Calculated properties

ordered In0.5Ga0.25Al0.25As0.5P0.5 [Pmm2] (under +3% shear between [100] and [010]) was studied in PET-OMat-S (machine-learned potential), where its strain energy per atom equals 1.634 meV/atom and its shearing stress equals 0.685 GPa.
Within SevenNet-l3i5 (machine-learned potential), SrLa2Cu2O6 [I4/mmm] (-3% axial strain in the [100] direction) is found to have a strain energy per atom of 7.654 meV/atom and a longitudinal stress in uniaxial tension (+) or compression (−) of -6.207 GPa.
InGa5P6 [Cm] (-1.5% (001) biaxial strain) was studied in GGA-PBE, where its strain energy per atom equals 4.116 meV/atom and its half-trace of the in-plane stress tensor (compression negative) equals -2.053 GPa.
YLaCl6 [P-6] (+2% (0001) biaxial strain) was studied in GGA-PBE, where its strain energy per atom equals 1.878 meV/atom and its half-trace of the in-plane stress tensor (compression negative) equals 0.548 GPa.
Within WC, LaYO3 [P3m1] (+0.75% (10-10) biaxial strain) is found to have a strain energy per atom of 0.610 meV/atom and a half-trace of the in-plane stress tensor (compression negative) of 0.819 GPa.
NbW2MoSe8 [Pmm2] (+1% axial strain in the [001] direction) was studied in GFN1-xTB (tight binding), where its strain energy per atom equals 0.799 meV/atom and its longitudinal stress in uniaxial tension (+) or compression (−) equals 1.347 GPa.
Within SevenNet-0 (machine-learned potential), PtNi3SiGe3 [Pm] (uniaxial ε_[001] = -2.4%, ε⊥ = 0) is found to have a strain energy per atom of 3.984 meV/atom and a longitudinal stress in uniaxial tension (+) or compression (−) of -3.857 GPa.
InAl5N6 [Cm] (-1.5% uniaxial strain along [100], other dimensions held) was studied in PET-OMAD-S (machine-learned potential), where its strain energy per atom equals 2.615 meV/atom and its longitudinal stress in uniaxial tension (+) or compression (−) equals -5.024 GPa.
Na4TiP2O9 [Cmme] (+1% axial strain in the [001] direction) was studied in r²SCAN, where its strain energy per atom equals 0.342 meV/atom and its longitudinal stress in uniaxial tension (+) or compression (−) equals 0.839 GPa.
Within PET-OMat-S (machine-learned potential), cubic K2SiF6 [Fm-3m] (+3% biaxial strain in the (001) plane) is found to have a strain energy per atom of 2.662 meV/atom and a half-trace of the in-plane stress tensor (compression negative) of 0.870 GPa.
Within PW91, zinc-blende CdTe [F-43m] (-2% (001) biaxial strain) is found to have a strain energy per atom of 3.434 meV/atom and a half-trace of the in-plane stress tensor (compression negative) of -0.762 GPa.
Within PET-OMAD-S (machine-learned potential), InGaAsSb [Pm] (+1.5% shear strain between [100] and [010]) is found to have a strain energy per atom of 0.530 meV/atom and a shearing stress of 0.401 GPa.
Within MACE-MPA-0+D3(BJ) (machine-learned potential), ordered Sc0.4In0.2Al0.4N [I4/mmm] (+1% axial strain in the [001] direction) is found to have a strain energy per atom of 1.028 meV/atom and a longitudinal stress in uniaxial tension (+) or compression (−) of 3.020 GPa.
Within PET-OMat-S (machine-learned potential), rutile GeO2 (+0.5% (001) biaxial strain) is found to have a strain energy per atom of 0.456 meV/atom and a half-trace of the in-plane stress tensor (compression negative) of 1.475 GPa.
Within r²SCAN+D3(BJ), ordered GaTe0.5Se0.5 [R3m] (-1.5% (0001) biaxial strain) is found to have a strain energy per atom of 4.303 meV/atom and a half-trace of the in-plane stress tensor (compression negative) of -1.690 GPa.
Ga3N2Sb [P3m1] ((0001) biaxial strain, ε∥ = +2.25%, ε⊥ = 0) was studied in rev-vdW-DF2, where its strain energy per atom equals 12.56 meV/atom and its half-trace of the in-plane stress tensor (compression negative) equals 5.201 GPa.
Within PET-OMat-S (machine-learned potential), ordered Ga0.75Al0.25Sb0.5As0.5 [Pmm2] (+2% (100) biaxial strain) is found to have a strain energy per atom of 7.046 meV/atom and a half-trace of the in-plane stress tensor (compression negative) of 2.078 GPa.
Within PET-OMAD-S (machine-learned potential), ordered InP0.5As0.5 [P-4m2] ((001) biaxial strain, ε∥ = +2%, ε⊥ = 0) is found to have a strain energy per atom of 8.151 meV/atom and a half-trace of the in-plane stress tensor (compression negative) of 2.354 GPa.
Within GGA-PBE, ordered Sn0.25Ge0.75Te [R-3m] (+1.6% (10-10) biaxial strain) is found to have a strain energy per atom of 4.240 meV/atom and a half-trace of the in-plane stress tensor (compression negative) of 1.429 GPa.
Within GFN1-xTB (tight binding), ordered Ga0.6Al0.4P [Cm] (-2% axial strain in the [100] direction) is found to have a strain energy per atom of 3.275 meV/atom and a longitudinal stress in uniaxial tension (+) or compression (−) of -2.400 GPa.
Within r²SCAN, YIn2N3 [C2/c] (-1.5% biaxial strain in the (001) plane) is found to have a strain energy per atom of 7.643 meV/atom and a half-trace of the in-plane stress tensor (compression negative) of -5.990 GPa.
TiCo6Ge6 [P6/mmm] (-3% (0001) biaxial strain) was studied in MACE-MPA-0 (machine-learned potential), where its strain energy per atom equals 29.14 meV/atom and its half-trace of the in-plane stress tensor (compression negative) equals -12.44 GPa.
Within MACE-MPA-0 (machine-learned potential), Zr2TiSiO8 [I-4m2] (+2% (001) biaxial strain) is found to have a strain energy per atom of 8.891 meV/atom and a half-trace of the in-plane stress tensor (compression negative) of 5.656 GPa.
CuAu-ordered In0.5Ga0.5P [P-4m2] ((001) biaxial strain, ε∥ = +3%, ε⊥ = 0) was studied in GGA-PBE, where its strain energy per atom equals 17.77 meV/atom and its half-trace of the in-plane stress tensor (compression negative) equals 3.883 GPa.
ordered Ge2.5Si0.5N4 [F-43m] (+4.5% axial strain in the [111] direction) was studied in PET-OMat-S (machine-learned potential), where its strain energy per atom equals 29.97 meV/atom and its longitudinal stress in uniaxial tension (+) or compression (−) equals 20.80 GPa.
ordered Hf0.5Zr0.25Ti0.25Si [Pm] ((001) biaxial strain, ε∥ = +4.5%, ε⊥ = 0) was studied in PET-MAD-S 1.6 (machine-learned potential), where its strain energy per atom equals 63.27 meV/atom and its half-trace of the in-plane stress tensor (compression negative) equals 12.40 GPa.
Within LDA, CdZnS2 [P3m1] (-2.4% uniaxial strain along [0001]) is found to have a strain energy per atom of 3.664 meV/atom and a longitudinal stress in uniaxial tension (+) or compression (−) of -2.240 GPa.
Within GFN1-xTB (tight binding), β-Si3N4 [P63/m] (-0.8% biaxial strain in the (0001) plane) is found to have a strain energy per atom of 1.864 meV/atom and a half-trace of the in-plane stress tensor (compression negative) of -3.322 GPa.
ordered Ba0.5Sr0.5ZrO3 [Amm2] (+1% (001) biaxial strain) was studied in rigid-ion Morse (force field) (remark: doubtful), where its strain energy per atom equals 2.995 meV/atom and its half-trace of the in-plane stress tensor (compression negative) equals 3.237 GPa.
A 2D form of TaIrTe4 (strained -0.5% along both in-plane axes) was studied in r²SCAN, where its strain energy per atom equals 0.683 meV/atom and its mean normal membrane stress (tension positive) equals -0.497 N/m.
La2WO6 [I-42m] (-1% biaxial strain in the (001) plane) was studied in GGA-PBEsol, where its strain energy per atom equals 1.392 meV/atom and its half-trace of the in-plane stress tensor (compression negative) equals -1.177 GPa.
Within PET-OMAD-S (machine-learned potential), W2Si3C5 [R3m] (+1% axial strain in the [0001] direction) is found to have a strain energy per atom of 1.440 meV/atom and a longitudinal stress in uniaxial tension (+) or compression (−) of 4.077 GPa.